{"compound": "AgAu3Sb", "space_group": "C2/c", "method": "PBEsol", "volume [Å³ per atom]": 18.4}
{"compound": "Sn4Ge2Se3Te3", "space_group": "P2/m", "system": "(001) in-plane biaxial strain of -1%", "method": "r2SCAN", "distance from Sn to its farthest first-shell neighbor [angstrom]": 3.164, "out-of-plane strain ε⊥ for the (001) orientation [%]": 0.925}
{"compound": "Ge2Sb2Se5", "space_group": "P-3m1", "system": "P-3m1 order with 43% unlike pairs", "method": "LDA", "remark": "doubtful: it includes the strain energy of another functional's geometry", "energy per atom referenced to the P-3m1-ordered phase with 29% unlike pairs [meV/atom]": 21.17}
{"compound": "InSc3Te6", "space_group": "R3m", "method": "rev-vdW-DF2", "ΔEf [eV/atom]": -0.94}
{"compound": "BaBF5", "space_group": "Pmn21", "method": "AM05", "remark": "doubtful: it includes the strain energy of another functional's geometry", "ΔEf [eV/atom]": -3.30}
{"compound": "Co2W2NbTa3", "space_group": "Pmm2", "method": "r²SCAN+rVV10", "remark": "doubtful: a missing or small moment may come from starting with too little spin, or none", "ΔEf [eV/atom]": -0.01}
{"compound": "bismuth-IV", "space_group": "Cmce", "system": "[001] axis strained uniaxially by +3%", "method": "PBEsol", "remark": "doubtful", "electronic density of states near the Fermi level (within about 0.2 eV) [states/eV per atom]": 0.587, "elastic strain energy [meV/atom]": 4.630}
{"compound": "ordered BeBr1.5I0.5", "space_group": "Cm", "method": "revM11", "computed minimum direct band gap [eV]": 10.26}